HSE06 on r2SCAN geometries run on amorphous oxide of In and Zn in the atomic ratio 2:1, In atom (bonded to 5 O; 3.92 Å from the defect) at an O vacancy (charge +2; the missing O was bonded to 3 In; nearest metals In at 2.0 Å, In at 2.0 Å, In at 2.2 Å, In at 3.4 Å and In at 3.4 Å) (remark: such values missed their lab check, which had only other elements; a learned potential made the glass) finished: ¹¹⁵In C_Q = 219 MHz